Simulation summary

Compound & Case & Functional & Remark & Shortest non-bonded adsorbate Ru to surface Cl distance [Å] & Largest adsorption-induced change in Ru-C bond length [Å] & Maximum change in C–C bond length upon adsorption [Å] \\
\hline
(2,4-dimethylpentadienyl)(ethylcyclopentadienyl)ruthenium adsorbed on Si(100)-(2×1), with one Cl on each dimer atom & intact molecule, surface coverage 0.85 nm^-2 & r²SCAN+rVV10 & the gap nearly closes, so it's sensitive to the cell and method & 3.76 & -0.045 & -0.015 \\